- chalcopyrite copper gallium sulfide: derived from the RPA on formation and cohesion (on PBEsol's orbitals) ΔEf per S atom (RPA) -1.44 eV
- Nb2Be2MgS6 (Pm): derived from the RPA on formation and cohesion (on PBEsol's orbitals) ΔEf per S atom (RPA) -2.45 eV
- Be3CuS4 (P-4m2): derived from the RPA on formation and cohesion (on PBEsol's orbitals) ΔEf per S atom (RPA) -1.97 eV